{"formula": "beta-FeB4O7", "case": "Al_Fe center, 1 of 4 replaced", "xc": "r2SCAN", "remark": "doubtful: the run may have ended in a false, metastable or unconverged electronic or spin state", "largest spin moment on one atom [μB]": 3.254}
{"formula": "TiNiAl2", "sg": "Cmcm", "case": "(001) surface, 12.5 Å film", "xc": "HSE06", "work function [eV]": 3.98}
{"formula": "orthorhombic Ti2Ga", "sg": "Cmcm, #63", "case": "Hf_Ti center (next to 6 Ga and 6 Ti), doped with 6.25% hafnium", "xc": "r2SCAN", "lattice constant a [Å]": 3.058, "lattice constant b [Å]": 14.01, "lattice constant c [Å]": 4.569, "mean distance from the doped site to its 12 nearest neighbours [Å]": 2.917, "change in volume per atom [%]": 1.331}
{"formula": "monoclinic Ga6AlN7", "sg": "Cm, #8", "case": "V_N⁰ center (site 3 of 7), 28-atom simulation cell, with respect to the elemental phases", "xc": "r2SCAN", "formation energy [eV]": 4.56}
{"formula": "orthorhombic TaVIrCo2", "sg": "Cmmm, #65", "xc": "LDA", "density of states within about 0.4 eV of the Fermi level [states/eV per atom]": 0.946}
{"formula": "rhombohedral Hf3Ru4Al", "sg": "R-3m, #166", "case": "Al_Hf⁰ center (14-fold site), 32-atom simulation cell, with respect to the elemental phases", "xc": "r2SCAN", "formation energy [eV]": 0.64}
{"formula": "trigonal NiRe2O8", "sg": "P-3m1, #164", "case": "2D sheet, 1 ML", "xc": "PBEsol+DMFT", "largest lasting moment of a d shell in the paramagnet [μB]": 1.818, "largest instantaneous moment of a d shell [μB]": 1.880}
{"formula": "Cu2SnP2", "sg": "P-3m1", "xc": "HSE06", "density of states within about 0.2 eV of the Fermi level [states/eV per atom]": 0.333}
{"formula": "(100)-oriented tetragonal SrAg2Te2 surface", "sg": "I4/mmm, #139", "case": "8.4 Å thick film", "xc": "r2SCAN", "electron affinity [eV]": 3.36}
{"formula": "tetragonal MgGa6Al", "sg": "P4/mmm, #123", "xc": "LDA", "formation energy [eV per atom]": -0.03}
{"formula": "monoclinic Ba2Pd6BAs", "sg": "C2/m, #12", "case": "V_Pd⁰ center, 30-atom supercell", "xc": "r2SCAN", "largest shift of a host atom [Å]": 0.273}
{"formula": "Te2Se", "sg": "R3m", "case": "neutral Te vacancy (6-fold site), 48-atom cell, Te-rich", "xc": "r2SCAN+D3(BJ)", "formation energy [eV]": 0.73}
{"formula": "orthorhombic PtAgF4", "sg": "Fmmm, #69", "case": "Rh_Pt center, 1 of 4 replaced", "xc": "HSE06", "remark": "doubtful: it relaxed to a cell whose proportions differ from the given one's by over 8%", "substitution energy [eV]": -3.19}
{"formula": "tetragonal Hf2Pt2GaBi", "sg": "I-42d, #122", "xc": "r2SCAN+D3(BJ)-ATM", "electron effective mass [electron masses]": 0.70}
{"formula": "triclinic Pb3CdSn2S6", "sg": "P-1, #2", "case": "V_S⁰ center (next to 4 Pb and 2 Sn), 36-atom supercell", "xc": "PBEsol", "mean outward shift of the defect site's first shell of neighbours [Å]": -0.117, "largest shift of a host atom [Å]": 0.289}
{"formula": "(010)-oriented monoclinic RbCaBrI2 surface", "sg": "P2_1/m, #11", "case": "4.6 Å thick film", "xc": "HSE06", "ionization energy [eV]": 7.14}
{"formula": "Heusler FeCo2Ge", "sg": "Fm-3m, #225", "case": "Pd_Fe center, 1 of 8 replaced", "xc": "r2SCAN", "lattice constant a [Å]": 5.720, "mean distance from the doped site to its 8 nearest neighbours [Å]": 2.532, "change in volume per atom [%]": 0.843}
{"formula": "CrSb3S8", "sg": "R-3m", "case": "sheet, 2 layers", "xc": "HSE03", "magnetic moment [μB per atom]": 0.18}
{"formula": "rhombohedral Zr4N3", "sg": "R3m, #160", "case": "V_N⁰ center (site 1 of 3), 28-atom supercell, Zr-rich conditions", "xc": "r2SCAN", "formation energy [eV]": 0.13}
{"formula": "(110)-oriented cubic TiNiCuAl surface", "sg": "F-43m, #216", "case": "8.3 Å thick film", "xc": "LDA", "density of states within about 0.2 eV of the Fermi level [states/eV per atom]": 0.735}
{"formula": "tetragonal ZrTi2TaN", "sg": "P4/mmm, #123", "xc": "r2SCAN", "density of states within about 0.4 eV of the Fermi level [states/eV per atom]": 0.693}
{"formula": "Ti2VMo5N4", "sg": "Pmm2", "case": "neutral Ti vacancy (site 2 of 2), 24-atom cell", "xc": "LDA", "density of states within about 0.4 eV of the Fermi level [states/eV per atom]": 0.613}
{"formula": "rhombohedral Hf5ZrVN7", "sg": "R3m, #160", "case": "O_N center (site 6 of 7), doped with 4.76% oxygen", "xc": "r2SCAN", "lattice constant a [Å]": 3.202, "lattice constant c [Å]": 53.93, "mean distance from the doped site to its 6 nearest neighbours [Å]": 2.362}
{"formula": "rhombohedral Cs3SbTe3", "sg": "R3m, #160", "case": "Zn_Sb center, 1 of 4 replaced", "xc": "HSE06", "calculated widest gap near the Fermi level [eV]": 1.775, "net spin moment of the cell [μB]": 1, "largest spin moment on one atom [μB]": 0.125}